Computed values

Formula  Symmetry  Method  Result
Li2MnAlH6  Fm-3m, No. 225  r²SCAN  formation energy per atom -0.1 eV per atom
BaIr5B3  Fmmm, No. 69  r²SCAN  V/N 15 Å³ per atom